First-principles data

Be at an W site in a-W2C, mean over sites by RPBE on r²SCAN geometries (remark: not checked against measurements; a learned potential made the glass; some hops differ from the host atom's; sites were chosen for an easy hop of the host's atom) -> binding energy to a neighbouring W vacancy (positive if they attract) -0.24 eV, activation energy of the vacancy hop relative to W's own (barrier difference less binding) -0.23 eV